Computed values

We ran PET-MAD-S 1.6 (machine-learned potential) on PdPt (P-6m2, No. 187) and found that its energy per atom referenced to the CuPt-type structure is 40.58 meV atom⁻¹.